| Compound | Case | Functional | Remark | Result |
|---|---|---|---|---|
| NH3-assisted Si(NH2)2F-N(SiH3)2 + H2O reaction (aqueous Si–N cleavage, silicon nitride cluster model) | 3 further explicit waters, etchant at 1 mol/L, associative path | LC-ωPBE-D3(BJ)/SMD//B3LYP-D4 | this method missed its lab check; in ωB97M-V/SMD it lies below a neighboring minimum, so is no barrier from that side | G_rel of the 2nd TS (H transfer, 25 °C, reference: reactants at infinite separation) 30.9 kJ mol⁻¹; ΔG(TS3, H transfer) vs. separated reactants at 25 °C 14.4 kJ mol⁻¹; relative Gibbs energy of TS4 (hydrogen transfer, 25 °C, separated reactants taken as zero) 25.7 kJ mol⁻¹; Gibbs energy of the sixth transition state relative to the separated reactants, H transfer, 25 °C 19.0 kJ mol⁻¹ |
| the aqueous cleavage of the B-O bond of B(OH)F-OSi(OH)3 (a cluster model of borosilicate glass) by water (helped by NH3) | 3 further explicit waters, etchant at 1 mol/L, associative path | r2SCAN-D4/SMD//B3LYP-D4 | this method missed its lab check; in ωB97M-V/SMD it lies below a neighboring minimum, so is no barrier from that side | G_rel of the 2nd TS (H transfer, 25 °C, reference: reactants at infinite separation) -16.2 kJ mol⁻¹ |
| H3PO4-mediated Al–N bond scission in the AlN model cluster Al(OH)F(H2O)-NHAl(OH)2(H2O) in water | 3 further explicit waters, etchant at 1 mol/L, a path on which the metal first binds the new group | PBE0-D3(BJ)/SMD//B3LYP-D4 | this method missed its lab check; no saddle was found, so a constrained structure stands in for it; includes the metal's uptake of water; the metal may hold too few waters; forms with a further bridge, which can be much lower, were left out | ΔG of TS2 vs. separated reactants (Al–N cleavage, 25 °C) -6.3 kJ mol⁻¹ |
| aqueous cleavage of the Si-O bond of Si(OH)2F-OH by F⁻ with NH4⁺ | 3 further explicit waters, etchant at 1 mol/L, its parts already together, associative path | ωB97M-V/SMD//B3LYP-D4 | this method missed its lab check; in ωB97M-V/SMD it lies below a neighboring minimum, so is no barrier from that side | relative Gibbs energy of TS2 (2 H transfers, 25 °C, separated reactants = 0) 39.2 kJ mol⁻¹ |
| Si–Br bond scission in SiH3-Br by F⁻(aq) | 3 further explicit waters, etchant at 1 mol/L, associative path | DLPNO-CCSD(T)/CBS//B3LYP-D4 plus ωB97M-V/SMD solvation | this method missed its lab check; no saddle was found, so a constrained structure stands in for it | ΔG of TS2 vs. separated reactants (Si–Br cleavage, 25 °C) -35.2 kJ mol⁻¹ |
| aqueous oxidation of the Si-C bond in Si(OH)F2-CH2SiH3, a cluster model of SiC or SiCO, by H2O2 | 3 further explicit waters, etchant at 1 mol/L, multistep oxidation | ωB97M-V/C-PCM//B3LYP-D4 | this method missed its lab check; probably too high, as this functional overestimates saddles with a long O-O bond | relative Gibbs free energy of transition state 2 vs. separated reactants, C–O bond forming, Si–C and O–O bonds breaking and H transfer, at 25 °C 134.2 kJ mol⁻¹ |
| cleavage of the Si–Cl bond in Si(SiH3)3–Cl (a cluster model of halogen-etched silicon) by HF in aqueous solution | 3 further explicit waters, etchant at 1 mol/L, associative path | PBE0-D3(BJ)/SMD//B3LYP-D4 | this method missed its lab check; no saddle was found, so a constrained structure stands in for it | ΔG of TS2 vs. separated reactants (Si–Cl cleavage, 25 °C) 19.5 kJ mol⁻¹ |
| aqueous-phase oxidation of Cd(OH)(H2O)2-TeH (a model cluster for CdTe) with Br2 at the Cd-Te bond | 3 further explicit waters, etchant at 1 mol/L, multistep oxidation | r2SCAN-D4/SMD//B3LYP-D4 | this method missed its lab check; no saddle was found, so a constrained structure stands in for it; in ωB97M-V/SMD it lies below a neighboring minimum, so is no barrier from that side; a structure keeps a stray imaginary mode; includes the metal's uptake of water; the metal may hold too few waters | G(TS2) − G(separated reactants) for the Br–Br bond-breaking step at 25 °C -94.7 kJ mol⁻¹ |
| H3PO4-promoted aqueous-phase hydrolysis of the Si-Ge linkage in the SiH2(OH)-GeH3 cluster representing SiGe | 3 further explicit waters, etchant at 1 mol/L, direct path with no adduct | LC-ωPBE-D3(BJ)/SMD//B3LYP-D4 | this method missed its lab check; in ωB97M-V/SMD it lies below a neighboring minimum, so is no barrier from that side | G_rel of the 2nd TS (H transfer, 25 °C, reference: reactants at infinite separation) 80.3 kJ mol⁻¹ |
| the aqueous cleavage of the Zr-O bond of Zr(OH)3-OZr(OH)3 (a cluster model of ZrO2) by H3PO4 | 4 further explicit waters, etchant at 1 mol/L, a path on which the metal first binds the new group | LC-ωPBE-D3(BJ)/SMD//B3LYP-D4 | this method missed its lab check; in ωB97M-V/SMD it lies below a neighboring minimum, so is no barrier from that side; includes the metal's uptake of water; the metal may hold too few waters; forms with a further bridge, which can be much lower, were left out | G_rel of the 2nd TS (H transfer, 25 °C, reference: reactants at infinite separation) -113.4 kJ mol⁻¹ |
| the aqueous cleavage of the Ge-Si bond of GeH2(SiH3)-SiH3 (a cluster model of SiGe) by HF with H3O⁺ | 3 further explicit waters, etchant at 1 mol/L, its parts already together, dissociative path | ωB97M-V/SMD//B3LYP-D4 | this method missed its lab check; no saddle was found, so a constrained structure stands in for it | relative free energy ΔG of transition state 2 (Ge–F bond making accompanied by 2 H transfers) at 25 °C with the separated reactants taken as zero 140.0 kJ mol⁻¹ |
| reaction of the F⁻ anion with Ge(OH)3–OGe(OH)3 (model compound for GeO2) that cleaves the Ge–O linkage in water | no further explicit waters, etchant at 1 mol/L, associative path | ωB97M-V/C-PCM//B3LYP-D4 | this method missed its lab check; the vibrations don't confirm a saddle; with so few waters the separated reactants lie too high, so the etchant seems too reactive | ΔG of TS2 vs. separated reactants (Ge–O cleavage, 25 °C) -22.6 kJ mol⁻¹ |
| aq. HO2⁻ oxidation of GeH2F-SiH3 (Ge-Si bond, cluster model for SiGe) | 3 further explicit waters, etchant at 1 mol/L, multistep oxidation | ωB97M-V/C-PCM//B3LYP-D4 | this method missed its lab check; the vibrations don't confirm a saddle | Gibbs energy of the second transition state relative to the separated reactants (Si-O forms and Ge-O breaks, 25 °C) 10.5 kJ/mol |
| reaction SiH(NH2)2-SiH3 + HF in water that cleaves the Si-Si bond (cluster model of Si-rich nitride) | 3 further explicit waters, etchant at 1 mol/L, associative path | LC-ωPBE-D3(BJ)/SMD//B3LYP-D4 | this method missed its lab check; in ωB97M-V/SMD it lies below a neighboring minimum, so is no barrier from that side | relative Gibbs energy of TS2 (2 H transfers, 25 °C, separated reactants = 0) 3.8 kJ mol⁻¹ |
| aqueous cleavage of the Ti-N bond of Ti(NH2)3-NHTi(NH2)3 (a cluster model of a nitrogen-rich nitride of Ti) by HO2⁻ (keeping its O-O bond) | 3 further explicit waters, etchant at 1 mol/L, a path on which the metal first binds the new group | ωB97M-V/SMD//B3LYP-D4 | this method missed its lab check; in ωB97M-V/SMD it lies below a neighboring minimum, so is no barrier from that side; includes the metal's uptake of water; the metal may hold too few waters; forms with a further bridge, which can be much lower, were left out | G_rel of the 2nd TS (H transfer, 25 °C, reference: reactants at infinite separation) -307.8 kJ mol⁻¹ |